{"formula": "Al1 Br3 Cl3 Rb1", "sg": "P1", "xc": "PBEsol", "transverse speed of sound in a polycrystal [km/s]": 0.954, "elastic Debye temperature [K]": 96.49}
{"formula": "CrPt4", "sg": "I4/m", "xc": "PBEsol", "remark": "not the ground state", "transverse speed of sound in a polycrystal [km/s]": 2.452, "elastic Debye temperature [K]": 335.7}
{"formula": "Ti2Pt2SnSi", "sg": "P-4m2", "xc": "PET-OMAD-S (machine-learned potential)", "transverse speed of sound in a polycrystal [km/s]": 2.574, "elastic Debye temperature [K]": 327.4}
{"formula": "CaLaPtCu", "sg": "Amm2", "xc": "PBEsol", "transverse speed of sound in a polycrystal [km/s]": 1.780, "elastic Debye temperature [K]": 207.7}